Calculations on GeSSe (P3m1) with PBE+D3(BJ) yield a volume of 21 Å³/atom. With GGA-PBEsol, we obtain for HfSi2GeO8 (Pm) a mean distance from the Si site to its 5 nearest neighbours of 1.737 Å. With rev-vdW-DF2, we obtain for ordered WSnS$_{2.5}$Te$_{1.5}$ (P3m1) a density of states within about 0.4 eV of the Fermi level of 0.268 states/eV per atom. Calculations on W3MoSSe7 (P3m1) (+2% biaxial strain in the (0001) plane) with LDA yield a computed smallest direct gap of 1.029 eV. Calculations on TiNbSi4 (F222) (+1.5% uniaxial strain along [001]) with SevenNet-l3i5 (machine-learned potential) yield an energy relative to the unstrained cell of 3.084 meV/atom and a uniaxial stress, positive in tension of 4.501 GPa. With SevenNet-l3i5 (machine-learned potential), we obtain for RhPt (R$\bar{3}$m) (biaxially strained by -1.5% in the (10$\bar{1}$0) plane) a volume of 15 Å³/atom. Calculations on Na$_{2}$FeO$_{3}$ (Cmc2$_{1}$) (biaxially strained by +0.5% in the (001) plane) with PW91 yield a net moment of 0.0 μB/atom. Calculations on C14 TiZn$_{2}$ with GGA-PBEsol yield a lattice constant a of 4.987 Å, a lattice constant c of 8.025 Å, a density of 6.866 g/cm³, a mean distance to the nearest neighbour of 2.587 Å and a shortest distance from Zn to another atom of 2.412 Å. In experiments on it, a = 5.064, c = 8.21 Å (MgZn2 type (C14), X-ray diffraction). With GGA-PBEsol, we obtain for Sc7InN8 (C2/m) (-1% biaxial strain in the (010) plane) a mean electron mass of 0.25 m_e. With GGA-PBE, we obtain for TaVMoSi6 (P2) a volume of 14 Å³/atom. With r²SCAN+rVV10, we obtain for Ta3WC4 (P-1) (C2/m order with 42% unlike pairs) a density of states within about 0.4 eV of the Fermi level of 0.309 states/eV per atom. With GGA-PBEsol, we obtain for GaAl$_{2}$Bi$_{3}$ (P3m1) (using the GaAl$_{2}$Sb$_{3}$ cell parameters) a shear modulus (Hill average) of 22.07 GPa, a Young's modulus (Hill average) of 59.38 GPa, an elastic constant C11 of 98.55 GPa, an elastic constant C12 of 49.12 GPa, an elastic constant C13 of 44.09 GPa and an elastic constant C33 of 103.4 GPa. Calculations on ordered KTa$_{0.5}$Nb$_{0.5}$Se$_{3}$ (Fm$\bar{3}$m) (pressurized to 4 GPa) with r²SCAN yield a volume of 25 Å³/atom. With GGA-PBEsol, we obtain for TiTa4NbC6 (P3m1) a density of states within about 0.4 eV of the Fermi level of 0.315 states/eV per atom. With RPBE+SOC, we obtain for a nanosheet of TaPtS$_{4}$ a density of states within about 0.2 eV of the Fermi level of 0.570 states/eV per atom. Calculations on Co₂RuPtSi₈ (Pmm2) with r²SCAN yield a density of states within about 0.4 eV of the Fermi level of 0.347 states/eV per atom.